Computed values

SrTa3Se6 [P63/mcm] was studied in r2SCAN+rVV10, where its G equals 37.2 GPa, its Young modulus equals 92.9 GPa, its Poisson's coefficient ν equals 0.25, its density equals 7.49 g/cc, its bulk modulus B equals 59.2 GPa and its universal anisotropy equals 0.73.

La3Co2Si3 [P21/m] was studied in r²SCAN, where its G equals 30.9 GPa, its Young modulus equals 78.5 GPa, its Poisson's coefficient ν equals 0.27, its density equals 6.01 g/cc, its bulk modulus B equals 53.6 GPa and its universal anisotropy equals 0.77.